{"formula": "silicon-I", "case": "Zn_Si-As_Si complex, charge +1, spin 1, about C3v symmetry, nucleus: Si with 4 Si at 2.33 to 2.36 Å, 3.86 Å from the atom with the most spin, mean of 3 alike", "xc": "PBEsol on HSE06 geometries", "remark": "the ground state is unsure; probably depends on the cell's size; the isotropic part lacks core polarization", "isotropic part of the ²⁹Si hyperfine tensor [MHz]": 1.18, "²⁹Si anisotropic HFCC A_aniso (A∥ = A_iso + 2A_aniso) [MHz]": -0.71}